Ti(NH$_{2}$)I$_{2}$* + H* -> Ti(NH$_{2}$)I* + HI* on N/Ti-terminated TiN (100) by harmonic transition-state theory on r2SCAN+rVV10//rev-vdW-DF2 (remark: the same calculation in rev-vdW-DF2 missed its lab check on barriers; only an estimate, as no saddle converged) => base-10 logarithm of the per-site forward rate constant in s⁻¹ at 200 °C and unit coverages -8.9, base-10 logarithm of the per-site forward rate constant in s⁻¹ at 300 °C and unit coverages -4.8, base-10 logarithm of the per-site forward rate constant in s⁻¹ at 400 °C and unit coverages -1.9, log10 of the reverse rate constant in s⁻¹ at 300 °C, per site at unit coverages 13.1